First-principles data

DFT (PBEsol) gives ZrAl3-type Pd3In [I4/mmm] (+1% equibiaxial strain in (001)) (remark: doubtful: the average over energy may be far from the value at the Fermi level itself, and can even change the other way) a density of states within about 0.2 eV of the Fermi energy of 0.476 states/eV per atom.